Calculated properties

| compound | space group | system | theory | adsorption energy of whole CH4 in r2SCAN [eV] |
|---|---|---|---|---|
| CuGeAsTe(110) slab | I212121, #24 | - | r²SCAN | -0.07 |
| strontium gallium arsenide (SrGa2As2) | P2/m, #10 | (210) surface plane | r²SCAN | -0.17 |
| LiNbO3-type PbZnO3(11-20) slab | R3c, #161 | - | r²SCAN | -0.14 |
| CuGa2AsS2 | I-4m2 | (116) surface | r²SCAN | -0.11 |